Calculated properties

formula	space group	case	method	remark	result	lab value
scandium (Sc)	P63/mmc, No. 194	glide on (10-11) with slip vector 1/3[-12-10]	RPBE on r2SCAN geometries	not checked against measurements	unstable stacking-fault energy, also relaxed sideways 494 mJ/m²	-
OsCp2 adsorbed on α-cristobalite SiO2(101) with 4.9 single silanols per nm²	-	coverage 0.61 per nm², intact	r2SCAN+rVV10	-	shortest nonbonded distance from Os of the adsorbed species to H of the substrate surface 2.58 angstrom; maximum change in Os–C bond length upon adsorption 0.020 angstrom	-
alpha-aluminum(III) oxide	R-3c, No. 167	substitutional rhodium impurity at the aluminum site (RhAl)	DFT-HSE06	a further charge may be stable; the carriers may be the host's own; a charge may not be stable	most positive stable charge state 2 e	-
cementite-type tricobalt carbide	-	-	rev-vdW-DF2	not checked against measurements	formation enthalpy 0.10 eV per atom	formation enthalpy 16.511 kJ/mol, or 0.042781 eV/atom (298 K)
BaTiO3 perovskite with 2 Ta on Ti sites and 1 barium vacancy per 8 f.u.	-	lowest arrangement found, stress-free, space group Cm, pseudocubic axes a ≤ b ≤ c	PBEsol on r2SCAN+rVV10 geometries	not checked against measurements	a-axis Born effective charge averaged over the Ba atoms 2.75 e; avg. Ba Born effective charge (BEC, bb component) 2.75 e; average Born effective charge of Ba along the c axis 2.80 e; a-axis Born effective charge averaged over the Ta atoms 8.11 e; avg. Ta Born effective charge (BEC, bb component) 8.11 e; average Born effective charge of Ta along the c axis 7.82 e	-
TaReSi	P-62m	r2SCAN structure	DFT-r2SCAN	-	average carrier speed at the Fermi level 2.99 ×10⁵ m/s	-
zinc blende carborundum	-	substitutional aluminum impurity at the silicon site (AlSi), charge -1, no free-carrier scattering, 1e20 defects/cm³, 300 K, relaxation-time approximation	r2SCAN + T-matrix and Boltzmann transport	this method missed its lab check on dopants that give free carriers; the defect's scattering is probably a little low	50% accumulation frequency of the lattice thermal conductivity 4.8 THz; phonon MFP Λ at κ_cum/κ_L = 50% 720 nm	-
dissociation of an isolated TaCl3Br molecule into TaCl3 and Br⁻ upon capture of a free electron	-	-	PBE0-D3(BJ)//ωB97X-D3(BJ)	not checked against measurements; a ground state's spin is unsure	thermochemical threshold at 0 K 0.50 eV	-
isolated Ru adatom on Mo(211)	-	-	transition-state theory on RPBE with r2SCAN+rVV10's prefactor	the same calculation in r2SCAN+rVV10 missed its lab check on barriers	k_hop per path along the easiest direction (T = 25 °C) 670 s⁻¹; k_hop per path along the easiest direction (T = 100 °C) 57000 s⁻¹; k_hop per path along the easiest direction (T = 250 °C) 9e+06 s⁻¹; k_hop per path along the easiest direction (T = 400 °C) 1.5e+08 s⁻¹	-
titanium (Ti)	P63/mmc, No. 194	hydrogen interstitial (H_{i}), another low site, H next to 4 Ti, 1.76 Å from the nearest ideal Ti site	r2SCAN+rVV10 on rescaled r2SCAN geometries	not checked against measurements	relative energy E_rel with respect to the site most favoured by r2SCAN (H with 6 neighbouring Ti, no zero-point correction) 0.10 eV	-
(0001) surface of GaN, three quarters of its topmost gallium atoms capped by OH and the remainder by H2O, following adsorption of 1.0 HCl per square nanometer	-	1.05 nm² cell	r2SCAN+rVV10	the polar slab has an unscreened field; the starting surface has a lower form	mean net atomic charge (Bader) of added H with 1 O neighbours 0.63 e; average H–O distance for added H with 1 bonded O neighbours 0.986 angstrom	-
the reaction cyclo[C(CH3)(SiCl3)CHCHCHCH]* → cyclo[C(CH3)(SiCl2)CHCHCHCH]* + Cl* on Si-terminated PtSi(011) (axes b < a < c)	-	-	harmonic transition-state theory on RPBE//rev-vdW-DF2	-	log10 k_f(200 °C) in s⁻¹ 3.1; log10 k_f(300 °C) in s⁻¹ 5.0; log10 k_f(400 °C) in s⁻¹ 6.3; log10 of the reverse rate coefficient in s⁻¹ per surface site at 300 °C, for unit coverages of the reacting species -3.9; log10 γ at 300 °C, γ = reaction probability per gas-surface collision -11.6	-
second transition state in the aqueous cleavage of the Si-N bond of SiH(OH)2-NHSiH3 (a cluster model of silicon nitride) by F⁻	-	3 further explicit waters, etchant at 1 mol/L, associative path; at this point: H transfer	ωB97M-V/SMD//B3LYP-D4	-	Wiberg bond order (WBO) of the silicon–nitrogen bond to the leaving group 0.48; IAO charge on the central Si atom 1.64 e; intrinsic atomic orbital (IAO) charge of the departing nitrogen -1.06 e	-
acac* + NH3* → Hacac* + NH2* on Rh(111)	-	Hacac: acetylacetone (enol), acac: acetylacetonate	r2SCAN+rVV10//rev-vdW-DF2	the same calculation in rev-vdW-DF2 missed its lab check; the slab's lower magnetic state isn't used	ΔE‡ from the separately adsorbed reactants 0.92 eV	-
pyrrole adsorbed on Si(100)-(2×1), with one H on each dimer atom	-	coverage 0.85 per nm², intact	r2SCAN+rVV10	not checked against measurements	E_ad (negative values indicate attraction to the surface) -0.29 eV	-
amorphous InGaZnO_x (In/Ga/Zn molar ratio 5/1/3)	-	O atom (bonded to 3 In and 2 Zn at 2.10 to 2.49 Å), defect-free, quenched sample 2	r2SCAN with semicore states	such values missed their lab check; a learned potential made the glass	oxygen-17 quadrupolar coupling C_Q 1.31 MHz	-
wurtzite Ga0.75Sc0.25N doped with 12.5% Gd on the cation sites	-	stress-free, one quasi-random Ga30Sc12Gd6N48 cell	DFT-HSE06	this method missed its lab check; 4f levels left out	theoretical energy gap (counting any defect levels) 3.37 eV	-
amorphous InGaZnO_x (In/Ga/Zn molar ratio 1/4/1)	-	O atom (bonded to 1 In and 2 Ga; 3.87 Å from the defect) at interstitial H (charge +1; as a hydroxyl; nearest metals Ga at 2.5 Å, Ga at 2.5 Å, Ga at 2.7 Å, Ga at 2.7 Å and Ga at 2.8 Å)	DFT-r2SCAN	not checked against measurements; a learned potential made the glass; without the cell's charged background, about 0.2 eV higher per unit of positive charge; with the core hole its sign may differ	initial-state O 1s core-level binding energy shift relative to the O average in the defect-free film 0.33 eV; initial-state O 1s core-level shift (CLS) from the same atom's binding energy in the pristine structure 0.14 eV	-
Ba3CrN3	P63/m	r2SCAN structure	LAK + Boltzmann transport with a constant mean free path	the same calculation in r2SCAN missed its lab check; the structure isn't fully relaxed; a component's sign depends on the scattering that is assumed; so anisotropic that a polycrystal's value can lie far from the mean; numerically unsure, as it hardly conducts in one direction	normal Hall coefficient at 295 K (low field along a, negative for n-type conduction) -3.52 ×10⁻¹⁰ m³/C; ordinary Hall coefficient R_0 in the low-field limit (T = 295 K, H ∥ c, negative for electrons) 535 ×10⁻¹⁰ m³/C; direction-averaged initial slope dρ_H/dB of the ordinary Hall resistivity at 295 K (negative if electron-like) 176 ×10⁻¹⁰ m³/C	-
Br atom transfer from adsorbed SiBrCl2 to the Si-terminated C54-TiSi2(111) surface, leaving SiCl2*	-	-	harmonic transition-state theory on r2SCAN+rVV10//rev-vdW-DF2	the same calculation in rev-vdW-DF2 missed its lab check on barriers	log10 k_f(200 °C) in s⁻¹ 11.2; log10 k_f(300 °C) in s⁻¹ 11.4; log10 k_f(400 °C) in s⁻¹ 11.6; log10 of the reverse rate coefficient in s⁻¹ per surface site at 300 °C, for unit coverages of the reacting species 10.5	-
glassy InGaZnO4	-	O atom (of a hydroxyl; neighbours In at 2.09 Å (which has 5 O), Zn at 2.09 Å (4 O), In at 2.27 Å (6 O); H at 1.001 Å; 1.0 Å from the defect) at interstitial H (charge +1; as a hydroxyl; nearest metals In at 2.4 Å, In at 2.7 Å, Zn at 2.8 Å, Ga at 2.8 Å and In at 2.9 Å), 1 eV broadening, energy scale calibrated to ZnO's measured peak	r2SCAN with a full core hole	such values missed their lab check; a learned potential made the glass	leading-edge position of the O K-edge XAS at σ_abs = 0.25 Mb 533.41 eV; normalized first moment of the O K-edge XAS spectrum over 528–548 eV 539.52 eV; O K-edge NEXAFS peak position (1st of 3) 539.6 eV; O K-edge absorption peak energy (2nd of 3 peaks) 542.3 eV; energy of the 3rd of 3 peaks in the O K-edge XAS spectrum 546.4 eV	-
reaction Ru(acac)2(CO)* → Ru(acac)(CO)* + acac* on Al-terminated RuAl(100)	-	acac: acetylacetonate	RPBE//rev-vdW-DF2	this method puts whole depositions too far uphill	ΔE_rxn (species adsorbed separately) -0.14 eV	-
amorphous oxide of In and Ga in the atomic ratio 1:2	-	O atom (bonded to 1 In and 2 Ga; 2.44 Å from the defect) at an O vacancy holding one H (charge -1; as H on metal; the missing O was bonded to 1 In and 3 Ga; nearest metals In at 2.0 Å, Ga at 2.1 Å, Ga at 2.2 Å, Ga at 2.4 Å and Ga at 3.2 Å)	LAK on r2SCAN geometries	such values missed their lab check; a learned potential made the glass; metals trap two of the electrons, and in HSE06 such forms are almost never as stable as charge +1	oxygen-17 quadrupolar coupling C_Q 5.19 MHz	-
monoclinic hafnium(IV) oxide	-	substitutional iridium impurity at the hafnium site (IrHf), net spin 1 μB at charge -2 and 0 μB at charge -3	HISS	one charge is never the lowest (negative U); such values missed their lab check	Franck–Condon relaxation energy in charge state -2 after a vertical transition from charge state -3 1.02 eV; HR factor, q = -2, starting at the q = -3 geometry 36; accepting-mode phonon energy ħΩ for charge state -2, along the -2/-3 configuration coordinate 22 meV; Franck–Condon relaxation energy in charge state -3 after a vertical transition from charge state -2 1.18 eV; HR factor, q = -3, starting at the q = -2 geometry 37; accepting-mode phonon energy ħΩ for charge state -3, along the -2/-3 configuration coordinate 27 meV	-
Zr-doped monoclinic HfO2 (P21/c) with 75% of cation sites substituted	-	stress-free, one quasi-random Zr24Hf8O64 cell	DFT (LDA)	-	shortest pseudocubic lattice parameter 5.076 angstrom; intermediate axis length of the pseudocubic unit cell 5.171 angstrom; pseudocubic long-axis length 5.234 angstrom	-
TiSi	Pnma	H trapped at a vacancy of Si, H next to 3 Ti, including the vacancy's formation, H taken from H2 gas, removed Si referred to the pure element	DFT-r2SCAN	not checked against measurements	solution energy E_sol excluding zero-point energy 1.89 eV; E_sol (with ZPE) 1.94 eV	-
gas-phase dissociative ionization e⁻ + GaMe2(Me-amd) → GaMe(Me-amd) + CH3⁺ + 2 e⁻	-	Me-amd: N,N'-dimethylacetamidinato	r2SCAN-D4//ωB97X-D3(BJ)	not checked against measurements	thermochemical threshold at 0 K 13.19 eV	-
gaseous NiHF	-	name: fluorohydridonickel	ωB97M-V//ωB97X-D3(BJ)	-	Ni 3d AO contribution to the excess-electron MO (optimized anion) 71 %; Ni 4s AO contribution to the excess-electron MO (optimized anion) 25 %; r_rms of the extra electron's orbital in the relaxed anion 1.2 angstrom	-
dissociation of CO2* into CO* and O* on the Si-terminated (112) surface of tetragonal MoSi2 precovered with 12.1 O atoms/nm²	-	1.24 nm² cell	optB88-vdW//rev-vdW-DF2	the same calculation in rev-vdW-DF2 missed its lab check on clean surfaces' barriers; the layer has a lower arrangement that the search missed; the barrier may be too high, as the path starts above the reactants' lowest state; the surface itself rearranges; the layer rearranges into a higher form than its reference, and a lower one may exist; may include a further rebuilding of the surface; it binds differently on the clean surface	ΔE_TS relative to the clean surface (gas-phase reference for both) 0.72 eV	-
Ga dangling bond back-bonded to three N atoms near the interface of SiO2 on the polar faces of GaN	-	0.7 Å into the GaN from interface 1, the Ga face, (0001), of GaN against SiO2, total charge 0, reaction: Ga• + H2 → Ga-H + H	LC-ωPBE	one path at one site in one model; the released atom ends up bonded, not free; the reactants have a lower arrangement; not checked against measurements	energy of the final state relative to the initial state -0.07 eV	-
isolated Co atom on a suspended pristine 1H-WSe2 monolayer	-	where it lands	r2SCAN+rVV10	this method missed its lab check	distance of the atom from the monolayer mid-plane 2.58 angstrom	-
bare Ru(0001) surface versus a methylated amorphous SiO2 surface used to model SiOCH, with 2.8 Si-CH3 and 1.4 OH per nm²	-	initial uptake of (2,4-dimethylpentadienyl)(ethylcyclopentadienyl)ruthenium after the inhibitor trimethoxy(propyl)silane (100 Pa; a full layer wherever it stays), precursor at 10 Pa	transition-state theory on optB88-vdW//r2SCAN+rVV10 (no better than guessing on published processes)	r2SCAN+rVV10 missed its lab check on sticking probabilities; first steps on ideal surfaces, not a film's selectivity; one patch of a glass that a learned potential made; the slab may have a lower form; this approach missed its lab check on selectivity; uptake on Ru(0001) may be too high; uptake on SiOCH may be too low	log10 uptake rate on Ru(0001) minus log10 uptake rate on SiOCH at 250 °C -6.5; log10 uptake rate on Ru(0001) minus log10 uptake rate on SiOCH at 350 °C -5.8	-